Task: estimate the r²SCAN result for SrIrGa5 (space group P4/mmm).
Answer: width of hyperbolic range 0.00 eV and mean interband ε2 from 800 to 2500 nm 34

Task: estimate the r2SCAN+rVV10 result for LaAsSe (space group I4/mmm).
Answer: width of hyperbolic range 1.72 eV and mean interband ε2 from 800 to 2500 nm 6.5

Q: What does r²SCAN give for Sc2Co3Zn (space group P6_3/mmc)?
A: The width of hyperbolic range is 0.00 eV and the mean interband ε2 from 800 to 2500 nm is 38.

Q: What does r²SCAN give for Sc5ZrIr4 (space group P4/mmm)?
A: The width of hyperbolic range is 0.00 eV and the mean interband ε2 from 800 to 2500 nm is 57.

Task: estimate the r²SCAN result for La2MgCu3 (space group P-3m1).
Answer: width of hyperbolic range 0.00 eV and mean interband ε2 from 800 to 2500 nm 40

Q: What does r²SCAN give for Ba2SrPt7B2 (space group R-3m)?
A: The width of hyperbolic range is 0.00 eV and the mean interband ε2 from 800 to 2500 nm is 39.

Task: estimate the r²SCAN result for LaSc2Fe (space group P4/mmm).
Answer: width of hyperbolic range 0.00 eV and mean interband ε2 from 800 to 2500 nm 30

Task: estimate the r²SCAN result for Ag2Zn5Ga (space group I4mm).
Answer: width of hyperbolic range 0.00 eV and mean interband ε2 from 800 to 2500 nm 71

Q: What does r²SCAN give for LaSc2Zn (space group P4/mmm)?
A: The width of hyperbolic range is 0.22 eV and the mean interband ε2 from 800 to 2500 nm is 36.

Q: What does r²SCAN give for Zr4MnCu3 (space group P4/mmm)?
A: The width of hyperbolic range is 0.00 eV and the mean interband ε2 from 800 to 2500 nm is 38.

Task: estimate the r²SCAN result for LaAu4Si2 (space group Cmmm).
Answer: width of hyperbolic range 0.00 eV and mean interband ε2 from 800 to 2500 nm 31

Task: estimate the r²SCAN result for TaW5Mo6 (space group Immm).
Answer: width of hyperbolic range 0.00 eV and mean interband ε2 from 800 to 2500 nm 31

Task: estimate the r²SCAN result for PdPtSb (space group Pnma).
Answer: width of hyperbolic range 0.00 eV and mean interband ε2 from 800 to 2500 nm 33

Q: What does r²SCAN give for Zr3RhC (space group Cmcm)?
A: The width of hyperbolic range is 0.00 eV and the mean interband ε2 from 800 to 2500 nm is 39.

Task: estimate the r²SCAN result for Sr3Cu4Si2 (space group C2/m).
Answer: width of hyperbolic range 0.00 eV and mean interband ε2 from 800 to 2500 nm 27

Q: What does r²SCAN give for Y2PdAl (space group P4/mmm)?
A: The width of hyperbolic range is 0.00 eV and the mean interband ε2 from 800 to 2500 nm is 35.

Q: What does r²SCAN give for Sc5Mg4Pt4 (space group I4/m)?
A: The width of hyperbolic range is 0.00 eV and the mean interband ε2 from 800 to 2500 nm is 39.

Q: What does r²SCAN give for V4AuC2S (space group P-6m2)?
A: The width of hyperbolic range is 0.00 eV and the mean interband ε2 from 800 to 2500 nm is 51.

Q: What does r²SCAN give for MgNi3Ga2 (space group P6/mmm)?
A: The width of hyperbolic range is 0.00 eV and the mean interband ε2 from 800 to 2500 nm is 37.

Task: estimate the r²SCAN result for La2CoGa (space group Cmcm).
Answer: width of hyperbolic range 0.00 eV and mean interband ε2 from 800 to 2500 nm 50

Q: What does r²SCAN give for PdAuSe4 (space group C2/m)?
A: The width of hyperbolic range is 0.00 eV and the mean interband ε2 from 800 to 2500 nm is 56.

Q: What does r²SCAN give for Mg4AuIn3 (space group P4/mmm)?
A: The width of hyperbolic range is 0.00 eV and the mean interband ε2 from 800 to 2500 nm is 35.

Q: What does r²SCAN give for KCu4Sb2 (space group R-3m)?
A: The width of hyperbolic range is 0.94 eV and the mean interband ε2 from 800 to 2500 nm is 5.1.

Q: What does r²SCAN give for Hf6AuSn2 (space group P-62m)?
A: The width of hyperbolic range is 0.00 eV and the mean interband ε2 from 800 to 2500 nm is 26.

Q: What does r²SCAN give for Ba2Pt3Si5 (space group Ibam)?
A: The width of hyperbolic range is 0.00 eV and the mean interband ε2 from 800 to 2500 nm is 40.

Task: estimate the r²SCAN result for La3NiAl4 (space group Pmmn).
Answer: width of hyperbolic range 0.00 eV and mean interband ε2 from 800 to 2500 nm 38

Task: estimate the r²SCAN result for Ca3Ir2Zn3 (space group Cmcm).
Answer: width of hyperbolic range 0.00 eV and mean interband ε2 from 800 to 2500 nm 33

Q: What does r²SCAN give for Ca8PdGa2 (space group C2/m)?
A: The width of hyperbolic range is 0.00 eV and the mean interband ε2 from 800 to 2500 nm is 32.

Task: estimate the r²SCAN result for Ca2Pt7CuP3 (space group I-4m2).
Answer: width of hyperbolic range 0.00 eV and mean interband ε2 from 800 to 2500 nm 43

Q: What does r²SCAN give for Ca2Pd2Al (space group Fdd2)?
A: The width of hyperbolic range is 0.00 eV and the mean interband ε2 from 800 to 2500 nm is 44.

Task: estimate the r²SCAN result for Y3Rh2Pd (space group P4/mmm).
Answer: width of hyperbolic range 0.00 eV and mean interband ε2 from 800 to 2500 nm 31

Task: estimate the r²SCAN result for Ag2ZnSn (space group P4/mmm).
Answer: width of hyperbolic range 0.00 eV and mean interband ε2 from 800 to 2500 nm 23